crystal, symmetry, system, functional, remark, result
zinc-blende Si0.5Ge0.5, "F-43m, cubic", "Pd_Si defect, atomically ordered alloy, net magnetization 1 μB/cell (q = +1), 0 μB/cell (q = 0)", DD-r2SCAN, the same atoms are lower as another defect; the spin is unsure, (+1/0) defect level above the top of the valence band 0.25 eV; (+1/0) defect level below the bottom of the conduction band 0.85 eV
orthorhombic ordered Hf0.5Zr0.5O2, "Cmmm, orthorhombic", As_i defect, G₀W₀@r2SCAN + r2SCAN relaxation energies, a lower state may be missing; the carriers may be the host's own; a charge may not be stable; the host's gap may be too narrow; the carriers probably lie mostly on the host's atoms; not converged with the cell's size; not checked against measurements, (-4/-5) defect level above the top of the valence band 5.16 eV